Relaxed structures from a DFT study of Fe on Ge's site in GeO2 (P42/mnm)

They can include metastable forms, forms that only their symmetry keeps from distorting, and reference structures, such as a clean host or a free molecule. Many lattices were held, and may come from another functional. Learned potentials proposed many of the starting structures, and made any amorphous part.

A supercell with the defect (1 Fe, 47 Ge and 96 O atoms, charge -1, net moment 5 μB), relaxed in HSE06:
144
Lattice="0 8.8233 8.6103 8.8233 0 -8.6103 0 8.8233 -8.6103" pbc="T T T"
O 7.462 7.462 -14.347
O 7.972 5.269 -12.918
O 5.269 7.972 -12.917
O 7.969 9.677 -12.902
Ge 6.618 11.029 -12.912
Ge 8.819 4.413 -11.482
O 7.47 7.47 -11.478
Ge 4.413 8.819 -11.482
O 5.765 10.173 -11.478
O 7.473 11.882 -11.479
O 5.268 12.378 -10.052
O 7.967 5.269 -10.044
Ge 6.617 6.617 -10.046
O 5.269 7.967 -10.044
O 3.569 9.677 -10.05
O 7.97 9.677 -10.043
Ge 6.615 11.032 -10.045
O 7.969 14.078 -10.05
O 7.473 3.057 -8.61
Ge 4.412 4.412 -8.61
Ge 8.819 4.404 -8.611
O 5.764 5.764 -8.61
O 3.056 7.473 -8.61
O 7.472 7.471 -8.611
Ge 4.404 8.819 -8.61
O 5.765 10.174 -8.611
O 7.473 11.882 -8.61
Ge 6.633 2.19 -7.164
O 5.267 3.556 -7.176
O 3.556 5.267 -7.176
O 7.967 5.269 -7.177
Ge 2.19 6.633 -7.164
Ge 6.617 6.617 -7.175
O 5.269 7.967 -7.177
O 3.568 9.677 -7.171
O 7.97 9.677 -7.178
Ge 2.214 11.038 -7.182
Ge 6.615 11.031 -7.176
O 5.268 12.378 -7.169
O 7.969 14.078 -7.171
Ge 6.609 15.433 -7.182
O 7.941 0.882 -7.092
O 0.882 7.941 -7.092
O 5.739 1.368 -5.725
O 3.059 3.059 -5.737
O 7.456 3.084 -5.725
Ge 4.412 4.412 -5.743
Ge 8.819 4.412 -5.739
O 1.368 5.739 -5.725
O 5.764 5.764 -5.738
O 3.084 7.455 -5.726
O 7.47 7.47 -5.743
Ge 0 8.823 -5.741
Ge 4.412 8.819 -5.739
O 1.361 10.185 -5.737
O 5.765 10.173 -5.742
O 3.063 11.887 -5.741
O 7.473 11.882 -5.742
Ge 4.412 13.235 -5.74
O 5.76 14.583 -5.741
Ge 2.204 2.205 -4.301
O 5.264 3.559 -4.303
O 3.559 5.264 -4.303
O 7.972 5.269 -4.304
Ge 2.206 6.618 -4.302
Ge 6.619 6.619 -4.301
O 0.854 7.969 -4.292
O 5.269 7.972 -4.304
O 3.554 9.675 -4.307
O 7.969 9.677 -4.319
Ge 2.205 11.028 -4.31
Ge 6.618 11.028 -4.309
O 0.851 12.377 -4.307
O 5.264 12.383 -4.308
O 3.559 14.087 -4.308
Ge 6.619 15.442 -4.309
O 3.064 3.064 -2.869
Ge 4.412 4.412 -2.871
O 1.35 5.765 -2.868
O 5.76 5.759 -2.869
O 3.058 7.474 -2.868
O 7.462 7.462 -2.874
Ge 0 8.823 -2.868
Ge 4.411 8.828 -2.871
O 1.353 10.177 -2.868
O 5.739 10.191 -2.885
O 3.059 11.882 -2.873
O 7.455 11.908 -2.885
Ge 0.004 13.234 -2.871
Ge 4.412 13.235 -2.868
O 1.368 14.562 -2.885
O 5.764 14.588 -2.873
O 3.084 16.279 -2.885
O 7.941 9.705 -1.517
O 0.882 16.764 -1.518
Ge 2.214 2.214 -1.428
O 0.854 3.569 -1.44
O 3.555 5.269 -1.441
Ge 2.208 6.615 -1.434
Ge 6.609 6.609 -1.429
O 0.854 7.969 -1.432
O 5.254 7.97 -1.44
O 3.554 9.68 -1.434
Ge 2.207 11.03 -1.436
Ge 6.633 11.014 -1.447
O 0.857 12.378 -1.434
O 5.267 12.38 -1.434
O 3.557 14.09 -1.435
Ge 2.191 15.456 -1.447
Fe 0 0 0
O 1.406 1.406 0
O 3.089 3.089 0
Ge 4.412 4.412 0
O 5.734 5.735 0
O 1.35 5.765 0
O 7.418 7.418 0
O 3.059 7.473 0
Ge 0 8.823 0
Ge 4.419 8.828 0
O 1.352 10.175 0
O 5.767 10.174 0
O 3.059 11.882 0
Ge 0.004 13.242 0
O 1.35 14.59 0
O 0.854 3.569 1.44
O 3.555 5.269 1.442
Ge 2.208 6.615 1.434
O 0.854 7.969 1.433
O 5.255 7.969 1.44
O 3.555 9.68 1.433
Ge 2.207 11.03 1.436
O 0.857 12.378 1.433
O 1.35 5.765 2.868
O 3.058 7.473 2.868
Ge 0 8.823 2.868
Ge 4.411 8.828 2.871
O 1.353 10.176 2.867
Ge 0.004 13.234 2.871
Ge 2.205 6.618 4.302
O 0.854 7.969 4.291
O 3.554 9.674 4.307
O 0.851 12.378 4.307
Ge 0 8.823 5.742
O 1.361 10.185 5.737
